- ThO(CO3) (space group Pmma): r²SCAN+rVV10 formation enthalpy -2.73 eV per atom
- BiPt2Sb (space group Pbcm, orthorhombic): r²SCAN+rVV10 volumetric mass density 13.81 g/cm³, decomposition energy ΔE_d (compound minus competing phases) 1 meV per atom, cohesive energy per atom 4.75 eV per atom, DOS(E_F) 0.45 per eV per atom
- GaAgP2S6 (space group P2_1, monoclinic): r²SCAN+rVV10 formation enthalpy -0.40 eV per atom
- Mn7RbGe2 (space group Cmcm, orthorhombic): DFT-r2SCAN (remark: the magnetic order is undecided) net magnetization 0.00 Bohr magnetons per atom
- Hg3As4O12I2 (space group P-1, triclinic): DFT-HSE06 calculated direct band gap 2.14 eV, calculated band gap with SOC 1.84 eV
- Cd2RuH6 (space group R-3, rhombohedral): r²SCANh net magnetization 0.00 Bohr magnetons per atom
- NbSb3O8 (space group P-1, triclinic): DFT-PBEsol mean atomic volume 13.4 Å³ per atom
- CsLaCdTe3 (space group Cmcm): DFT-HSE06 calculated direct band gap 2.44 eV, calculated band gap with SOC 2.16 eV
- WCuAgS4 (space group I222, orthorhombic): DD-r²SCANH with spin-orbit coupling calculated band gap E_g 2.63 eV
- BaGe2 (space group P4332): DFT-PBEsol formation enthalpy -0.55 eV per atom
- Ru2Mo2Ti3 (space group R-3m, rhombohedral): DFT-r2SCAN decomposition energy ΔE_d (compound minus competing phases) 49 meV per atom, DOS(E_F) 0.35 per eV per atom
- breithauptite (nickel monoantimonide): DFT-PBEsol volumetric mass density 8.90 g/cm³, decomposition energy ΔE_d (compound minus competing phases) -80 meV per atom, DOS(E_F) 0.50 per eV per atom [experiment: density = 8.74 g/cm³ (breithauptite, X-ray density)]
- V2Re (space group P-3m1): DFT-r2SCAN formation enthalpy -0.38 eV per atom
- Ru5Ta4 (space group I4/mmm, tetragonal): DFT-r2SCAN formation enthalpy -0.33 eV per atom
- SnAgLa3S7 (space group P6_3, hexagonal): r²SCAN+rVV10 shear modulus μ 32 GPa, Young's modulus E 82 GPa
- Si(HPO4)2 (space group P1): r²SCAN+rVV10 bulk modulus K 40 GPa
- Mo2W2C3 (space group Pmn2_1, orthorhombic), (1 2 0) slab: DFT-r2SCAN work function 4.11 eV
- KB9As2P8 (space group C222): DFT-r2SCAN net magnetization 0.00 Bohr magnetons per atom
- KY(C2O4)2·4H2O (space group I4_1/a, tetragonal): r²SCAN+rVV10 volumetric mass density 2.20 g/cm³, decomposition energy ΔE_d (compound minus competing phases) 35 meV per atom, cohesive energy per atom 4.95 eV per atom
- Ba4Zn2O (space group P4/nmm), (001) surface: DFT-r2SCAN (remark: on the first side of (001), N next to Ba, H to O) r²SCAN co-adsorption energy of adjacent NH3 fragments -0.80 eV
- La3Pt4 (space group Immm): DFT-r2SCAN mean atomic volume 24.4 Å³ per atom
- MgSr2O2Br2 (space group I4/mmm, tetragonal): TDDFT on the F centre (PBE0, in an embedded cluster) TDDFT mean energy of the F-centre absorption band 2.97 eV, TD-DFT energy of the lowest component of the F-centre absorption band 2.94 eV, F-center band splitting (TDDFT) 0.08 eV
- NaRh2H7 (space group Cmmm): DFT-r2SCAN calculated band gap E_g 0.00 eV
- Sc10Cu4Tl5S20 (space group Cmcm, orthorhombic): r²SCAN+rVV10 shear modulus μ 36 GPa, Young's modulus E 91 GPa
- AlInTlKTe4 (space group P4/nbm, tetragonal): r²SCAN+rVV10 net magnetization 0.00 Bohr magnetons per atom
- Al2Si2B2O10N2PH (space group P1, triclinic): evGW0 from r²SCAN lowest direct quasiparticle bandgap at the evGW₀ level 7.22 eV
- Pt2MnBa2 (space group P-3m1, trigonal): r²SCAN+rVV10 net magnetization 0.00 Bohr magnetons per atom
- Al8As6S3 (space group Cmc2_1, orthorhombic), (0 1 0) slab: r²SCAN+rVV10 surface formation energy 0.67 J m⁻²
- Y10Rh3Pd27 (space group I4/m): DFT-r2SCAN largest local moment 0.47 Bohr magnetons, net magnetization 0.03 T, magnitude of the spin polarization at the Fermi level 21 %, energetic preference for ferromagnetism over the lowest-lying alternative ordering 5 meV per magnetic atom
- pyrochlore lanthanum stannate, (1 1 1) slab: DFT-r2SCAN surface formation energy 1.35 J m⁻²
- GaHg2LiS4 (space group Pmn2_1, orthorhombic): DD-r²SCANH with spin-orbit coupling calculated band gap E_g 2.39 eV
- Ni2Lu2O7 (space group Fd-3m, cubic): r²SCANh mean atomic volume 10.2 Å³ per atom